* reaction [Si(C3H2O4)(OH)3]⁻ + H2O ⇌ [Si(C3H2O4)(OH)4]²⁻ + H⁺ in aqueous solution, ligand, in any protonation state: malonate: ωB97M-V/C-PCM//B3LYP-D4 with no outer waters and a literature proton hydration energy (remark: the same calculation in ωB97M-V/SMD missed its lab check) ionisation constant pKa at 25 °C 10.0
* reaction [Cu(OH)3(H2O)]⁻(aq) ⇌ [Cu(OH)4]²⁻(aq) + H⁺(aq): ωB97M-V/C-PCM//B3LYP-D4 with no outer waters and a literature proton hydration energy (remark: the same calculation in ωB97M-V/SMD missed its lab check) ionisation constant pKa at 25 °C 19.6